Compound	Case	Method	Result
isolated neutral Zn–Kr atom pair	lowest-lying electronic state obtained	scalar-relativistic r²SCAN	highest occupied orbital energy (1.2 Å apart) -3.66 eV; highest occupied orbital energy (1.3 Å apart) -3.70 eV; highest occupied orbital energy (1.4 Å apart) -3.75 eV; highest occupied orbital energy (1.5 Å apart) -3.81 eV; highest occupied orbital energy (1.6 Å apart) -3.88 eV; highest occupied orbital energy (1.8 Å apart) -4.11 eV
isolated neutral O–Au atom pair	lowest-lying electronic state obtained	scalar-relativistic r²SCAN	highest occupied orbital energy (1.1 Å apart) -4.51 eV; highest occupied orbital energy (1.2 Å apart) -4.84 eV; highest occupied orbital energy (1.3 Å apart) -5.22 eV; highest occupied orbital energy (1.4 Å apart) -5.57 eV; highest occupied orbital energy (1.5 Å apart) -5.84 eV; highest occupied orbital energy (1.6 Å apart) -6.05 eV
isolated neutral Mn–Co atom pair	lowest-lying electronic state obtained	scalar-relativistic r²SCAN	highest occupied orbital energy (0.25 Å apart) -5.01 eV; highest occupied orbital energy (0.3 Å apart) -4.97 eV; highest occupied orbital energy (0.35 Å apart) -3.71 eV; highest occupied orbital energy (0.4 Å apart) -5.24 eV; highest occupied orbital energy (0.45 Å apart) -5.55 eV; highest occupied orbital energy (0.5 Å apart) -5.21 eV
isolated neutral Ar–Hg atom pair	lowest-lying electronic state obtained	scalar-relativistic r²SCAN	highest occupied orbital energy (1.3 Å apart) -3.76 eV; highest occupied orbital energy (1.4 Å apart) -3.78 eV; highest occupied orbital energy (1.5 Å apart) -3.87 eV; highest occupied orbital energy (1.6 Å apart) -4.02 eV; highest occupied orbital energy (1.8 Å apart) -4.47 eV; highest occupied orbital energy (2 Å apart) -5.02 eV
an isolated pair of neutral W atoms	lowest electronic state found	scalar-relativistic r²SCAN	highest occupied orbital energy (0.45 Å apart) -3.13 eV; highest occupied orbital energy (0.5 Å apart) -3.02 eV; highest occupied orbital energy (0.6 Å apart) -2.43 eV; highest occupied orbital energy (0.7 Å apart) -2.47 eV; highest occupied orbital energy (0.8 Å apart) -3.27 eV; highest occupied orbital energy (0.9 Å apart) -3.45 eV
isolated neutral Ti–La atom pair	lowest-lying electronic state obtained	scalar-relativistic r²SCAN	highest occupied orbital energy (0.3 Å apart) -4.87 eV; highest occupied orbital energy (0.35 Å apart) -5.32 eV; highest occupied orbital energy (0.4 Å apart) -5.24 eV; highest occupied orbital energy (0.45 Å apart) -2.87 eV; highest occupied orbital energy (0.5 Å apart) -3.65 eV; highest occupied orbital energy (0.6 Å apart) -3.73 eV
isolated neutral P–I atom pair	lowest-lying electronic state obtained	scalar-relativistic r²SCAN	highest occupied orbital energy (1.2 Å apart) -3.74 eV; highest occupied orbital energy (1.3 Å apart) -3.84 eV; highest occupied orbital energy (1.4 Å apart) -3.96 eV; highest occupied orbital energy (1.5 Å apart) -4.12 eV; highest occupied orbital energy (1.6 Å apart) -4.31 eV; highest occupied orbital energy (1.8 Å apart) -4.72 eV
isolated neutral Zn–Nb atom pair	lowest-lying electronic state obtained	scalar-relativistic r²SCAN	highest occupied orbital energy (2.2 Å apart) -3.45 eV; highest occupied orbital energy (2.4 Å apart) -3.51 eV; highest occupied orbital energy (2.6 Å apart) -3.92 eV
isolated neutral H–Ga atom pair	lowest-lying electronic state obtained	scalar-relativistic r²SCAN	highest occupied orbital energy (0.25 Å apart) -4.43 eV; highest occupied orbital energy (0.3 Å apart) -4.41 eV; highest occupied orbital energy (0.35 Å apart) -4.39 eV; highest occupied orbital energy (0.4 Å apart) -4.36 eV; highest occupied orbital energy (0.45 Å apart) -4.32 eV; highest occupied orbital energy (0.5 Å apart) -4.25 eV
Be–Be pair (neutral atoms, isolated)	lowest-lying electronic state obtained	scalar-relativistic r²SCAN	highest occupied orbital energy (0.05 Å apart) -9.46 eV; highest occupied orbital energy (0.07 Å apart) -10.92 eV; highest occupied orbital energy (0.1 Å apart) -10.99 eV; highest occupied orbital energy (0.125 Å apart) -10.54 eV; highest occupied orbital energy (0.15 Å apart) -10.13 eV; highest occupied orbital energy (0.2 Å apart) -9.61 eV
an isolated pair of neutral Mo and Cs atoms	lowest electronic state found	scalar-relativistic r²SCAN	highest occupied orbital energy (1.4 Å apart) -4.30 eV; highest occupied orbital energy (1.5 Å apart) -3.58 eV; highest occupied orbital energy (1.6 Å apart) -3.09 eV; highest occupied orbital energy (1.8 Å apart) -2.96 eV; highest occupied orbital energy (2 Å apart) -2.73 eV; highest occupied orbital energy (2.2 Å apart) -3.14 eV
isolated neutral Ge–Sr atom pair	lowest-lying electronic state obtained	scalar-relativistic r²SCAN	highest occupied orbital energy (2.2 Å apart) -3.18 eV; highest occupied orbital energy (2.4 Å apart) -3.47 eV; highest occupied orbital energy (2.6 Å apart) -3.62 eV
isolated neutral Ni–Ge atom pair	lowest-lying electronic state obtained	scalar-relativistic r²SCAN	highest occupied orbital energy (2 Å apart) -4.63 eV
an isolated pair of neutral C and Se atoms	lowest electronic state found	scalar-relativistic r²SCAN	highest occupied orbital energy (0.9 Å apart) -3.96 eV; highest occupied orbital energy (1 Å apart) -4.80 eV; highest occupied orbital energy (1.1 Å apart) -5.41 eV; highest occupied orbital energy (1.2 Å apart) -5.87 eV; highest occupied orbital energy (1.3 Å apart) -6.27 eV; highest occupied orbital energy (1.4 Å apart) -6.63 eV
an isolated pair of neutral Li and Ne atoms	lowest electronic state found	scalar-relativistic r²SCAN	highest occupied orbital energy (0.05 Å apart) -3.91 eV; highest occupied orbital energy (0.07 Å apart) -4.25 eV; highest occupied orbital energy (0.1 Å apart) -4.60 eV; highest occupied orbital energy (0.125 Å apart) -4.63 eV; highest occupied orbital energy (0.15 Å apart) -4.45 eV; highest occupied orbital energy (0.2 Å apart) -4.01 eV
isolated neutral N–Si atom pair	lowest-lying electronic state obtained	scalar-relativistic r²SCAN	highest occupied orbital energy (0.1 Å apart) -2.50 eV; highest occupied orbital energy (0.125 Å apart) -2.44 eV; highest occupied orbital energy (0.2 Å apart) -2.03 eV; highest occupied orbital energy (0.25 Å apart) -3.62 eV; highest occupied orbital energy (0.3 Å apart) -4.07 eV; highest occupied orbital energy (0.35 Å apart) -3.84 eV
an isolated pair of neutral Ga and Te atoms	lowest electronic state found	scalar-relativistic r²SCAN	highest occupied orbital energy (0.3 Å apart) -2.44 eV; highest occupied orbital energy (0.35 Å apart) -2.46 eV; highest occupied orbital energy (0.45 Å apart) -2.60 eV; highest occupied orbital energy (0.5 Å apart) -2.80 eV; highest occupied orbital energy (0.6 Å apart) -2.52 eV; highest occupied orbital energy (0.7 Å apart) -2.29 eV
an isolated pair of neutral He and Li atoms	lowest electronic state found	scalar-relativistic r²SCAN	highest occupied orbital energy (0.05 Å apart) -4.90 eV; highest occupied orbital energy (0.07 Å apart) -5.15 eV; highest occupied orbital energy (0.1 Å apart) -5.66 eV; highest occupied orbital energy (0.125 Å apart) -6.20 eV; highest occupied orbital energy (0.15 Å apart) -6.84 eV; highest occupied orbital energy (0.2 Å apart) -6.34 eV
an isolated pair of neutral Mg atoms	lowest electronic state found	scalar-relativistic r²SCAN	highest occupied orbital energy (1.4 Å apart) -4.14 eV; highest occupied orbital energy (1.5 Å apart) -4.06 eV; highest occupied orbital energy (1.6 Å apart) -3.93 eV; highest occupied orbital energy (1.8 Å apart) -3.65 eV; highest occupied orbital energy (2 Å apart) -3.40 eV; highest occupied orbital energy (2.2 Å apart) -3.60 eV
isolated neutral Kr–Lu atom pair	lowest-lying electronic state obtained	scalar-relativistic r²SCAN	highest occupied orbital energy (0.35 Å apart) -2.86 eV; highest occupied orbital energy (0.4 Å apart) -2.52 eV; highest occupied orbital energy (0.45 Å apart) -2.34 eV; highest occupied orbital energy (0.5 Å apart) -2.24 eV; highest occupied orbital energy (0.6 Å apart) -3.08 eV; highest occupied orbital energy (0.7 Å apart) -3.17 eV
an isolated pair of neutral V and Cs atoms	lowest electronic state found	scalar-relativistic r²SCAN	highest occupied orbital energy (1.3 Å apart) -3.10 eV; highest occupied orbital energy (1.4 Å apart) -3.33 eV; highest occupied orbital energy (1.5 Å apart) -3.26 eV; highest occupied orbital energy (1.6 Å apart) -3.12 eV; highest occupied orbital energy (1.8 Å apart) -2.88 eV; highest occupied orbital energy (2 Å apart) -2.42 eV
an isolated pair of neutral Co and Ge atoms	lowest electronic state found	scalar-relativistic r²SCAN	highest occupied orbital energy (0.6 Å apart) -3.11 eV; highest occupied orbital energy (0.7 Å apart) -5.96 eV; highest occupied orbital energy (0.8 Å apart) -5.51 eV; highest occupied orbital energy (0.9 Å apart) -5.48 eV; highest occupied orbital energy (1 Å apart) -4.75 eV; highest occupied orbital energy (1.1 Å apart) -3.82 eV
an isolated pair of neutral Mn and Ga atoms	lowest electronic state found	scalar-relativistic r²SCAN	highest occupied orbital energy (0.6 Å apart) -4.96 eV; highest occupied orbital energy (0.7 Å apart) -4.86 eV; highest occupied orbital energy (0.8 Å apart) -4.53 eV; highest occupied orbital energy (0.9 Å apart) -4.36 eV; highest occupied orbital energy (1 Å apart) -4.21 eV; highest occupied orbital energy (1.1 Å apart) -4.12 eV
isolated neutral V–Hf atom pair	lowest-lying electronic state obtained	scalar-relativistic r²SCAN	highest occupied orbital energy (0.7 Å apart) -5.09 eV; highest occupied orbital energy (0.8 Å apart) -4.87 eV; highest occupied orbital energy (0.9 Å apart) -4.27 eV; highest occupied orbital energy (1 Å apart) -3.98 eV; highest occupied orbital energy (1.1 Å apart) -3.85 eV; highest occupied orbital energy (1.2 Å apart) -3.64 eV